{"formula": "barium calcium oxide BaCa5O6", "sg": "No. 12", "xc": "hybrid DFT (HSE06)", "remark": "doubtful", "directionally averaged hole effective mass (harmonic mean) [mₑ]": 1.240}
{"formula": "lithium lanthanum titanium oxide LiLaTi2O6", "sg": "No. 38", "xc": "mBJ", "remark": "doubtful", "directionally averaged hole effective mass (harmonic mean) [mₑ]": 1.520}
{"formula": "gallium vanadium oxide GaVO4", "sg": "No. 12", "xc": "OFR2", "directionally averaged hole effective mass (harmonic mean) [mₑ]": 2.156}
{"formula": "CsSbTe2", "sg": "No. 160", "case": "+2.4% shear strain between [0001] and [11-20]", "xc": "TASK", "remark": "doubtful", "directionally averaged hole effective mass (harmonic mean) [mₑ]": 1.479}
{"formula": "C4H6Te2", "sg": "No. 43", "xc": "TM", "remark": "doubtful", "directionally averaged hole effective mass (harmonic mean) [mₑ]": 2.909}
{"formula": "rubidium sodium iron bromide Rb2NaFeBr6", "sg": "No. 225", "xc": "hybrid DFT (HSE06)", "remark": "not the ground state; doubtful", "directionally averaged hole effective mass (harmonic mean) [mₑ]": 1.262}
{"formula": "C4H10Br2CuN10", "sg": "P-1", "case": "at 8 GPa", "xc": "HSE06+D3(BJ)", "directionally averaged hole effective mass (harmonic mean) [mₑ]": 1.996, "maximum site-projected spin moment [μ_B]": 0.673}
{"formula": "magnesium zinc molybdenum oxide MgZnMo2O8", "sg": "No. 3", "xc": "DFT (LDA)", "remark": "doubtful", "directionally averaged hole effective mass (harmonic mean) [mₑ]": 2.109}
{"formula": "H3LiO2", "sg": "No. 12", "case": "+1.5% biaxial strain in the (001) plane", "xc": "r²SCAN+D3(BJ)", "remark": "doubtful", "directionally averaged hole effective mass (harmonic mean) [mₑ]": 3.281}
{"formula": "La2N2S2Ti", "sg": "No. 139", "xc": "revTPSS", "directionally averaged hole effective mass (harmonic mean) [mₑ]": 0.266}
{"formula": "GeH12SiSr2", "sg": "No. 166", "case": "+2.4% biaxial strain in the (0001) plane", "xc": "SOGGA", "remark": "doubtful", "directionally averaged hole effective mass (harmonic mean) [mₑ]": 0.544}
{"formula": "F3In2P3Sc2", "sg": "No. 5", "case": "+3% uniaxial strain along [010]", "xc": "DFT-PBEsol", "directionally averaged hole effective mass (harmonic mean) [mₑ]": 1.182, "strain energy per atom [meV/atom]": 1.975, "σ (uniaxial, tension positive) [GPa]": 1.157}
{"formula": "C4FeO4", "sg": "No. 72", "case": "-1% uniaxial strain along [100]", "xc": "rev-vdW-DF2", "directionally averaged hole effective mass (harmonic mean) [mₑ]": 2.423, "strain energy per atom [meV/atom]": 0.226, "σ (uniaxial, tension positive) [GPa]": -0.236}
{"formula": "B4CCl6O", "sg": "No. 160", "xc": "optB88-vdW", "directionally averaged hole effective mass (harmonic mean) [mₑ]": 4.825}
{"formula": "ordered BiSe1.75S0.25", "sg": "No. 8", "xc": "rev-vdW-DF2", "directionally averaged hole effective mass (harmonic mean) [mₑ]": 0.233}
{"formula": "C7H8N4Te", "sg": "No. 4", "case": "at 3 GPa", "xc": "HSE06+D3", "remark": "doubtful", "directionally averaged hole effective mass (harmonic mean) [mₑ]": 1.661}